DFT results

formula  symmetry  case  method  remark  result
rhombohedral perovskite LaAlO3  -  (V_La–H_i) defect complex, ground-state configuration in each charge state  HSE06  rough, as the host's stress is far from linear; it may have changed its form; not checked against measurements  change in formation energy at +1% strain under uniaxial stress along [100] in the most favourable orientation (charge -2, Fermi level at the valence band top) -73 meV
reactant complex (RC) for the ligand-exchange reaction MoCl5 + Zn(C2H5)2 → Mo(C2H5)Cl4 + Zn(C2H5)Cl in the gas phase  -  2S+1 = 2  PBE0-D3(BJ)//ωB97X-D3(BJ)  not checked against measurements  enthalpy at 298 K relative to the separated reactants -23.1 kJ/mol
pseudomorphic Ta on Rh(110)  -  1 monolayer  r²SCAN+rVV10  the slab's magnetism may be an artefact  work function 4.07 eV; shortest distance from the first layer to substrate Rh 2.63 Å; Bader charge per atom of the first layer 0.89 e; magnitude of the top layer's Hirshfeld spin moment per atom 0.67 μB; top layer's d-band centre relative to the Fermi level 0.53 eV
gaseous TaI2  -  name: tantalum diiodide  ωB97M-V//ωB97X-D3(BJ)  a ground state's spin is unsure  Ta 6s share of the extra electron's orbital in the relaxed anion 53 %; Ta 5d share of the extra electron's orbital in the relaxed anion 44 %; root-mean-square radius of the extra electron's orbital in the relaxed anion 2.0 Å
Al/Pt-terminated B20 PtAl(100) with a flat, clean surface  -  cut with its top layer 0.92 Å above the next (Al/Pt) layer, termination variant 1, primitive surface cell  PBEsol + Boltzmann transport  the same calculation in r2SCAN missed its lab check on pure metals; leaves out conduction by topological surface states  diffuseness 1 - p of electron scattering (share of drift momentum lost, 0 if specular) 0.409; added resistivity times thickness per surface of a thick film (averaged over current directions) 28.59 μΩ cm nm; added resistivity times thickness per surface of a thick film (current along the less resistive of two perpendicular surface axes) 27.24 μΩ cm nm; added resistivity times thickness per surface of a thick film (current along the more resistive of two perpendicular surface axes) 29.94 μΩ cm nm; diffuseness 1 - p of electron scattering (share of drift momentum lost, 0 if specular) (before relaxation) 0.388; added resistivity times thickness per surface of a thick film (if it were fully diffuse) 69.94 μΩ cm nm
a 6-atom Rh cluster on monolayer MoSe2  -  unreacted with the surface  r²SCAN+rVV10  this method missed its lab check; the flat form isn't level  energy of the heaped or upright form less the flat-lying form -0.97 eV
polar orthorhombic Hf0.5Zr0.5O2 whose cation sites are 6.25% Gd and 3.12% Ce, with 1.56% of the O sites vacant to compensate  -  zero stress, one Zr15Hf14Gd2CeO63 special quasirandom structure (SQS)  r²SCAN+rVV10  -  effective coordination number of Gd 6.9; mean bond length of Gd 2.312 Å; effective coordination number of Hf 6.7; mean bond length of Hf 2.131 Å; effective coordination number of Zr 6.6; mean bond length of Zr 2.144 Å
Fe3Al2Si4  Cmcm  after r2SCAN structural relaxation, unit cell with a < c < b  r²SCAN + Boltzmann transport with a constant mean free path  this method missed its lab check; so anisotropic that a polycrystal's value can lie far from the mean; numerically unsure, as it hardly conducts in one direction  apparent carrier density from the size of the mean Hall coefficient at 295 K 0.226 ×10²² cm⁻³